Ca₅GeSe₆ (C2/m) was studied in r²SCAN+rVV10, where its K/μ equals 1.50, its speed of longitudinal sound waves equals 5.05 km/s, its S-wave velocity VS equals 3.00 km/s, its Debye sound velocity vD equals 3.32 km/s, its θD equals 337 K and its theoretical minimum κL equals 0.71 W/(m·K).
Within DFT (r2SCAN), Ti₄Bi₃ (I-43d) is found to have an average volume per atom of 22 Å³/atom.
Within r²SCAN+rVV10, CsNdS₂ (P6₃/mmc) is found to have a main component Vzz of the EFG tensor at Cs of -15.5 ×10²¹ V/m², an electric field gradient asymmetry η at the cesium nucleus of 0.00, a magnitude of e²qQ/h at the Cs site of 1.29 MHz, a highest zero-field quadrupole resonance frequency of the Cs nuclei of 0.276 MHz, a main component Vzz of the EFG tensor at S of 0.016 ×10²¹ V/m² and an electric field gradient asymmetry η at the sulfur nucleus of 0.00.
Within DFT (r2SCAN), HfFe₆Ge₆ (Immm) is found to have a g(EF) of 0.39 per eV per atom.
Within r²SCAN+rVV10, C₆H₆CeNO₈S (P-1) is found to have an E_form of -1.0 eV atom⁻¹.
Within DFT (r2SCAN), LaTiGe (I4/mmm) is found to have an unscreened plasma energy of the conduction electrons of 2.32 eV, a lowest principal unscreened plasma frequency of 1.28 eV, a lowest plasmon energy ħω_pl of 14.10 eV, a solar energy absorption of an opaque layer of 53 %, a visible light transmittance of a 10 nm film of 30 % and a bandwidth of hyperbolic dispersion of 0.00 eV.
Within DFT (r2SCAN), Ni₂CoGe (P4/mmm) is found to have a n(Ge 4p) per atom summed over filled states of 3.1 and a band center ε_4p − EF of occupied Ge states of -4.97 eV.
calcium tetrahydroxyborate (P-1) was studied in r²SCAN+rVV10, where its main component Vzz of the EFG tensor at Ca equals -1.13 ×10²¹ V/m², its electric field gradient asymmetry η at the calcium nucleus equals 0.51, its magnitude of e²qQ/h at the Ca site equals 1.12 MHz and its highest zero-field quadrupole resonance frequency of the Ca nuclei equals 0.233 MHz.
Within DFT (r2SCAN), ScTaIr₂ (Pm) is found to have a n(Sc 3d) per atom summed over filled states of 1.9, a band center ε_3d − EF of occupied Sc states of -2.87 eV, a n(Ta 5d) per atom summed over filled states of 3.9, a band center ε_5d − EF of occupied Ta states of -3.09 eV, a n(Ir 5d) per atom summed over filled states of 8.0 and a band center ε_5d − EF of occupied Ir states of -3.21 eV.
La₂RhIr₄B₄ (Fmmm) was studied in DFT (r2SCAN), where its imaginary dielectric function ε2 (interband only) at 0.5 eV equals 24, its imaginary dielectric function ε2 (interband only) at 0.75 eV equals 24, its imaginary dielectric function ε2 (interband only) at 1 eV equals 27, its imaginary dielectric function ε2 (interband only) at 1.25 eV equals 22, its imaginary dielectric function ε2 (interband only) at 1.5 eV equals 20 and its imaginary dielectric function ε2 (interband only) at 2 eV equals 17.
Within r²SCAN+rVV10, Sr₆RhIr (Amm2) is found to have an E_form of -0.1 eV atom⁻¹.
BaCaLaBiO₆ (P-1) was studied in DFT (r2SCAN), where its modulus of rigidity equals 44.3 GPa, its Young's modulus (Y) equals 118 GPa, its Poisson ratio equals 0.33, its ρ equals 6.43 g/cc, its B equals 114 GPa and its universal anisotropy index A^U equals 0.62.
Within DFT (r2SCAN), Ca₃Ni₄Zn₂ (C2/m) is found to have a maximum ρλ over the transport axes of 23.5 ×10⁻¹⁶ Ω m².
Fe2Ni9Rh (P4/mmm) was studied in DFT (r2SCAN), where its imaginary dielectric function ε2 (interband only) at 0.5 eV equals 52, its imaginary dielectric function ε2 (interband only) at 0.75 eV equals 37, its imaginary dielectric function ε2 (interband only) at 1 eV equals 36, its imaginary dielectric function ε2 (interband only) at 1.25 eV equals 39, its imaginary dielectric function ε2 (interband only) at 1.5 eV equals 38 and its imaginary dielectric function ε2 (interband only) at 2 eV equals 29.
VMnPd₄ (Pmmm) was studied in DFT (r2SCAN), where its modulus of rigidity equals 63.5 GPa, its Young's modulus (Y) equals 169 GPa, its Poisson ratio equals 0.33, its ρ equals 10 g/cc, its B equals 162 GPa and its universal anisotropy index A^U equals 1.2.
Within DFT (r2SCAN), Pd₂AgBi (Fm-3m) is found to have a Fermi-level DOS including spin-orbit effects of 0.36 per eV per atom.